Computed values

Q: What does DFT (PBEsol) give for GaSc₃Ca₂Te₈ (#6)?
A: The average volume per atom is 31 Å3/atom.